DFT results

Within r2SCAN, orthorhombic Nb2NiRh3 (Cmmm) is found to have a V_zz(Nb) of -1.07 ×10²¹ V/m², an asymmetry parameter of the electric field gradient at Nb of 0.44, a Nb quadrupolar coupling constant C_Q (absolute value) of 8.28 MHz, a highest NQR transition frequency for Nb of 1.36 MHz, a V_zz(Ni) of -2.14 ×10²¹ V/m² and an asymmetry parameter of the electric field gradient at Ni of 0.43.
tetragonal Zr5Si2Te (I4/mcm) was studied in r2SCAN, where its product of resistivity and electron mean free path along the least favourable axis equals 22.7 ×10⁻¹⁶ Ω m².
Within r2SCAN, tetragonal MoPd2Pt (I4/mmm) is found to have a CIE 1976 lightness of 85, an a* value of 2, a yellowness (b*) of -3 and a C* value in CIELAB color space of 3.
monoclinic GdSbI6 (C2) was studied in r2SCAN+rVV10, where its Gd 5d orbital occupancy per atom equals 1.8, its Gd 4f orbital occupancy per atom equals 7.1, its barycentre of the filled part of the Gd 4f band referenced to the valence band edge E_v equals -4.81 eV, its Sb 5s orbital occupancy per atom equals 2.0, its barycentre of the filled part of the Sb 5s band referenced to the valence band edge E_v equals -8.03 eV and its Sb 5p orbital occupancy per atom equals 2.4.